Simulation summary

With r2SCAN, we obtain for HfTi2N3 in Immm a ħΩ_p of 7.0 eV, a root-mean-square Fermi velocity of 0.70 ×10⁶ m/s, a logarithmic moment ωln of the Eliashberg function of 27 meV, a ħω̄_2 of 36 meV, a λ⟨ω²⟩ of 1100 meV² and a λ-weighted median phonon energy of 25 meV.